Calculated properties

Crystal & Space group & Method & Result \\
\hline
HgSnCl2 & R-3m & HSE06 & theoretical energy band gap 2.0 eV \\
Eu2Ta2O7 & Cmcm & r2SCAN & unscreened Drude plasma energy 0.92 eV; lowest principal unscreened plasma frequency 0.15 eV; lowest bulk plasmon energy 13.89 eV; percentage of solar radiation absorbed by an opaque slab 85 %; visible transmittance T$_{vis}$ at a film thickness of 10 nm 85 %; width of the hyperbolic frequency range 0.11 eV \\
Mg-Pt-Cu compound Mg$_2$Pt$_9$Cu & P4/mmm & r2SCAN & small-sphere absorption in water over the 400–700 nm range 15 μm²/μm³; small-sphere absorption in water over the 700–1350 nm range 3.0 μm²/μm³ \\
magnesium palladium arsenide MgPdAs & P4/nmm & r2SCAN & real permittivity ε′ at 633 nm 0.76; imaginary part of the dielectric function at 633 nm 3.6 \\